DFT results

We ran DFT (r2SCAN) on a Ge–Zn defect pair (Ge_{In}–Zn_{In}) in bixbyite indium oxide (Ia-3) (charge 0, on the In site with 6 O at 2.18 Å and the In site with 6 O at 2.13 to 2.23 Å) (remark: such values missed their lab check, which had only other elements) and found that its mean initial-state In 3d binding energy shift of 2 atoms at 2.8 Å from the defect centre, relative to the pristine crystal is 0.01 eV, its initial-state shift in In 3d core-electron binding energy (ΔCEBE) from its perfect-crystal value, for a single atom 3.9 Å from the defect center is -0.06 eV and its initial-state shift in In 3d core-electron binding energy (ΔCEBE) from its perfect-crystal value, for a single atom 4.5 Å from the defect center is -0.12 eV.